According to r2SCAN+rVV10, the band of the skeletal bend at CH bonded to two C and Hf (mixed with the skeletal bend at C bonded to three C and Hf; Hf-C stretch of C bonded to three C and Hf; the 3rd highest in wavenumber of 3 such; 2 modes per cell) at the reacting site after the step O-H* + Hf(MeCp)2Me(OMe) → O-Hf(MeCp)2Me* + MeOH on α-cristobalite SiO2(101) with 4.9 single silanols per nm² (1.6 nm² cell) (remark: the product may have lower forms) has a share of the named motion in the band of 27 %.
According to r2SCAN+rVV10, the band of the antisymmetric Hf-O stretch of OH bonded to two Hf (mixed with the bend of OH bonded to two Hf; symmetric Hf-O stretch of OH bonded to two Hf; 2 modes per cell) at the reacting site after the step O-H* + O-HfCl3* → (O)2HfCl2* + HCl (earlier: HfCl4 binds at O-H and loses Cl as HCl) on a-HfO$_2$ surface at a coverage of 6.7 OH/nm² (1.2 nm² supercell) (remark: one small patch, and a learned potential made the glass; the product may have lower forms; less sure, as it couples to atoms that were held) has a share of the named motion in the band of 30 %.
According to r2SCAN+rVV10, the band of the wag of H bonded to two B (mixed with the bend of BH bonded to B and Si; wag of BH2 bonded to B; the higher in wavenumber of 2 such; one mode per cell) at the reacting site after the step Si-H* + B2H6 → Si-B2H5* + H2 on H–Si(100)(2×1) with one Si–H bond per dimer atom (1.2 nm² supercell) (remark: the product may have lower forms) has a share of the named motion in the band of 33 %.
At the r2SCAN+rVV10 level, the band of the bend of NH bonded to C and Si (the lower in wavenumber of 2 such; one mode per cell) at the reacting site before the step O-H* + O-SiH2(NHtBu)* → (O)2SiH2* + tBuNH2 (earlier: SiH2(NHtBu)2 binds at O-H and loses NHtBu as tBuNH2) on a-InGaZnO$_4$ surface at a coverage of 6.9 OH/nm² (1.2 nm² supercell) (remark: one small patch, and a learned potential made the glass) shows a share of the named motion in the band of 62 %.
According to r2SCAN+rVV10, the band of the wag of NH2 bonded to Hf and Si (mixed with the rock of NH2 bonded to Si; the 3rd highest in wavenumber of 4 such; one mode per cell) at the reacting site after the step N-H* + HfBr4 → N-HfBr3* + HBr on β-Si$_3$N$_4$(0001) functionalized with NH$_2$ at 6.0/nm² and NH at 6.0/nm² (1.5 nm² supercell) (remark: the product may have lower forms) has a share of the named motion in the band of 44 %.
At the r2SCAN+rVV10 level, the band of the skeletal bend at W bonded to five F and three Ru (mixed with the Ru-F stretch of F bonded to Ru and W; the lower in wavenumber of 2 such; one mode per cell) at the reacting site after the step WF6 → WF5* + F* on uncovered (0001) face of ruthenium (1.0 nm² supercell) (remark: the product may have lower forms) shows a share of the named motion in the band of 41 %.
According to r2SCAN+rVV10, the band of the up-and-down vibration of H bonded to three Mo (mixed with the in-plane vibration of H bonded to three Mo; one mode per cell) at the reacting site before the step Et* + H* → C2H6 (earlier: C2H6 dissociates at a bond to H) on uncovered (110) face of molybdenum (1.1 nm² supercell) has a share of the named motion in the band of 68 %.
At the r2SCAN+rVV10 level, the band of the rock of CH3 bonded to Si (the 2nd highest in wavenumber of 3 such; 2 modes per cell) at the reacting site before the step O-SiMe3* + AlMe3 → O-AlMe2* + SiMe4 (earlier: SiMe3(NMe2) binds at O-H and loses NMe2 as HNMe2) on hydroxylated α-Al$_2$O$_3$(0001) slab bearing 15.3 bridging OH per square nanometer of surface (1.4 nm² supercell) shows a share of the named motion in the band of 58 %.